Within r2SCAN on HSE06 geometries, the point defect Co_{Al} in wurtzite AlN (P6_3mc) (charge -2, spin 1, about C1 symmetry, nucleus: Al with 4 N at 1.81 to 1.92 Å, 3.15 Å from the atom with the most spin) is found to have a ²⁷Al quadrupolar coupling constant of -6.85 MHz and a site spin magnetisation (Voronoi-cell integration) of -0.001 electrons.
The point defect Ta_{Al} in alpha-Al2O3 (R-3c) (charge +1, spin 1/2, about C1 symmetry, nucleus: Al with 6 O at 1.82 to 2.01 Å, 2.87 Å from the atom with the most spin) was studied in HSE06 hybrid DFT, where its ²⁷Al quadrupolar coupling constant equals -2.64 MHz, its η equals 0.35, its site spin magnetisation (Voronoi-cell integration) equals 0.006 electrons, its s-projected spin magnetization within the atom's PAW sphere equals 0.001 electrons, its atomic p spin population ρp (PAW sphere) equals -0.001 electrons and its d-orbital spin population in the atom's PAW sphere equals 0.002 electrons.